| Compound | Space group | System | Theory | Remark | Result |
|---|---|---|---|---|---|
| NbCo$_{4}$Mo | C2/m | - | DFT (LDA) | - | density of states within about 0.2 eV of the Fermi level 1.486 states/eV per atom; spin polarisation near the Fermi level -35.85 %; largest spin moment on one atom 0.625 μB |
| Mn$_{3}$Cu | Pmmn | ε_[001] = -0.75%, uniaxial | DFT (r2SCAN) | doubtful | density of states within about 0.2 eV of the Fermi level 0.751 states/eV per atom; spin polarisation near the Fermi level -36.08 %; largest spin moment on one atom 2.887 μB |
| Hf$_{2}$TaC$_{2}$N | Imm2 | - | hybrid DFT (HSE06) | - | calculated band gap 0.00 eV |
| SrMoPO$_{2}$ | P4/mmm | under 4 GPa pressure | PET-OMat-S (machine-learned potential) | - | volume 15.9 Å³/atom |
| CuInSb | I4mm | - | DFT (r2SCAN) | doubtful | mean Fermi velocity 9.426 10⁵ m/s |
| Al$_{6}$SbAs$_{5}$ | R3 | - | MACE-MPA-0 (machine-learned potential) | without LO-TO splitting | highest zone-center phonon frequency 325 cm-1 |
| FePdNi$_{6}$ | P$\bar{6}$m2 | - | DFT (PBEsol) | - | volume 11.1 Å³/atom |
| Cd$_{3}$MgS$_{3}$Se | Amm2 | - | MACE-MPA-0+D3(BJ) (machine-learned potential) | - | shear modulus (Hill average) 12.65 GPa; Young's modulus (Hill average) 35.17 GPa; Poisson's ratio (Hill average) 0.390; longitudinal speed of sound in a polycrystal 4.007 km/s; transverse speed of sound in a polycrystal 1.699 km/s; elastic Debye temperature 194.5 K |
| BaGdS$_{2}$ | R$\bar{3}$m | (0001) biaxial strain, ε$_{∥}$ = -3.6%, ε$_{⊥}$ = 0 | PET-OMat-S (machine-learned potential) | - | energy relative to the unstrained cell 29.71 meV/atom; mean in-plane stress, positive in tension -5.310 GPa |
| FeRhPd2 | P4/mmm | - | DFT (r2SCAN) | - | density 10.91 g/cm³; mean distance to the nearest neighbour 2.685 Å; lattice constant a 3.798 Å; lattice constant c 3.923 Å; mean distance from the Pd site to its 12 nearest neighbours 2.715 Å |
| CuInO$_{2}$ | C2 | - | DFT (PBEsol) | - | mean distance from the In site to its 4 nearest neighbours 2.095 Å |
| delta-WN | - | +2.25% [0001]/[1$\bar{1}$00] shear strain | hybrid DFT (HSE06) | - | density of states within about 0.2 eV of the Fermi level 0.432 states/eV per atom; mean Fermi velocity 8.219 10⁵ m/s; energy relative to the unstrained cell 2.177 meV/atom; shear stress 3.191 GPa |
| Cd$_{3}$AlGa$_{2}$Bi$_{3}$Te$_{3}$ | Cc | - | PET-MAD-S 1.6 (machine-learned potential) | - | bulk modulus 40 GPa |
| NaMg$_{2}$AlSeS$_{3}$ | Cm | (010) in-plane biaxial strain of -2% | hybrid DFT (HSE06) | - | longest distance from Se to its first shell of neighbours 2.810 Å; strain normal to the (010) plane 2.225 % |
| HfSi$_{3}$Se$_{8}$ | C2/m | - | SevenNet-l3i5 (machine-learned potential) | without LO-TO splitting | highest zone-center phonon frequency 364 cm-1 |
| SrIn$_{2}$SnO$_{6}$ | R$\bar{3}$ | (0001) in-plane biaxial strain of +1% | hybrid DFT (HSE06) | doubtful | hole mass (harmonic mean over directions) 1.773 m_e |
| TiTaCo$_{4}$Ag$_{2}$ | P$\bar{4}$m2 | - | MACE-MPA-0 (machine-learned potential) | - | formation energy 0.12 eV/atom |
| SrP3 | C2/m | at 3 GPa | PET-OMat-S (machine-learned potential) | - | volume 21.0 Å³/atom |
| C4Cl3CoO4Si | R3 | -1.5% uniaxial strain along [11-20] | r²SCAN+rVV10 | - | energy relative to the unstrained cell 0.076 meV/atom; uniaxial stress, positive in tension -0.087 GPa |
| YAlSi$_{2}$ | P$\bar{3}$m1 | - | OFR2 | - | volume 19.4 Å³/atom |
| RaSb$_{2}$O$_{6}$ | P$\bar{3}$1m | - | PET-MAD-S 1.6 (machine-learned potential) | without LO-TO splitting | highest zone-center phonon frequency 633 cm-1 |
| Sr3LaRuZnO8 | Amm2 | +1.6% biaxial strain in the (100) plane | DFT (r2SCAN) | - | volume 14.1 Å³/atom |
| NpNi2Pb2 | I4/mmm | - | PET-OMat-S (machine-learned potential) | - | formation energy 0.27 eV/atom |
| Zr$_{4}$NbC$_{5}$ | I4/m | - | hybrid DFT (HSE06) | - | calculated band gap 0.00 eV |